At the DFT (r2SCAN) level, LuScPtAu (F-43m) shows a spectral width of the hyperbolic region of 0.00 eV, a CIE 1976 a,b chroma of 24, a lightness L* of 73, a red–green coordinate a* of 6, a CIE 1976 colour parameter b* of 23 and a lowest plasma energy E_p over electric-field directions of 6.25 eV.
At the DFT (r2SCAN) level, Mg2Cd (Pnma) shows a spectral width of the hyperbolic region of 0.00 eV, a CIE 1976 a,b chroma of 1, a lightness L* of 95, a red–green coordinate a* of 0.00, a CIE 1976 colour parameter b* of -1 and a lowest plasma energy E_p over electric-field directions of 4.84 eV.
At the DFT (r2SCAN) level, CaAuZn (Pnma) shows a spectral width of the hyperbolic region of 0.00 eV, a CIE 1976 a,b chroma of 7, a lightness L* of 80, a red–green coordinate a* of -2, a CIE 1976 colour parameter b* of -6 and a lowest plasma energy E_p over electric-field directions of 4.34 eV.
At the DFT (r2SCAN) level, Ba2BiSb2 (Immm) shows a spectral width of the hyperbolic region of 0.41 eV, a CIE 1976 a,b chroma of 2, a lightness L* of 74, a red–green coordinate a* of 2, a CIE 1976 colour parameter b* of -1 and a lowest plasma energy E_p over electric-field directions of 0.90 eV.
At the DFT (r2SCAN) level, Mg5Ga3 (P6_3/mcm) shows a spectral width of the hyperbolic region of 0.00 eV, a CIE 1976 a,b chroma of 1, a lightness L* of 91, a red–green coordinate a* of -1, a CIE 1976 colour parameter b* of 0.00 and a lowest plasma energy E_p over electric-field directions of 5.11 eV.
At the DFT (r2SCAN) level, BaGaSi (P-6m2) shows a spectral width of the hyperbolic region of 0.20 eV, a CIE 1976 a,b chroma of 8, a lightness L* of 70, a red–green coordinate a* of -5, a CIE 1976 colour parameter b* of 6 and a lowest plasma energy E_p over electric-field directions of 2.25 eV.
According to r²SCAN+rVV10, Ba2C6As (P-3m1) has a spectral width of the hyperbolic region of 0.79 eV, a CIE 1976 a,b chroma of 16, a lightness L* of 49, a red–green coordinate a* of 14, a CIE 1976 colour parameter b* of -6 and a lowest plasma energy E_p over electric-field directions of 1.50 eV.
At the DFT (r2SCAN) level, CaPo6Te2 (P4/nmm) shows a spectral width of the hyperbolic region of 0.84 eV, a CIE 1976 a,b chroma of 5, a lightness L* of 97, a red–green coordinate a* of -1, a CIE 1976 colour parameter b* of 5 and a lowest plasma energy E_p over electric-field directions of 0.11 eV.
According to DFT (r2SCAN), Pt2Al3Si (Pn-3m) has a spectral width of the hyperbolic region of 0.00 eV, a CIE 1976 a,b chroma of 48, a lightness L* of 88, a red–green coordinate a* of -6, a CIE 1976 colour parameter b* of 47 and a lowest plasma energy E_p over electric-field directions of 6.23 eV.
According to DFT (r2SCAN), LuPtP (P-6m2) has a spectral width of the hyperbolic region of 0.00 eV, a CIE 1976 a,b chroma of 6, a lightness L* of 72, a red–green coordinate a* of 1, a CIE 1976 colour parameter b* of 6 and a lowest plasma energy E_p over electric-field directions of 4.55 eV.
At the r²SCAN+rVV10 level, TaSiAs (P4/nmm) shows a spectral width of the hyperbolic region of 0.00 eV, a CIE 1976 a,b chroma of 4, a lightness L* of 75, a red–green coordinate a* of 1, a CIE 1976 colour parameter b* of -3 and a lowest plasma energy E_p over electric-field directions of 2.71 eV.
At the DFT (r2SCAN) level, MgCu2Al (Fm-3m) shows a spectral width of the hyperbolic region of 0.00 eV, a CIE 1976 a,b chroma of 9, a lightness L* of 85, a red–green coordinate a* of -1, a CIE 1976 colour parameter b* of -9 and a lowest plasma energy E_p over electric-field directions of 7.77 eV.